MgAl₂O₄ spinel, silicon at an interstitial site (Siᵢ) / DD-RSH-CAM (remark: the guest may have taken a host atom's site) / nearest-neighbour Si–O distance, charge state +4: 1.76 angstrom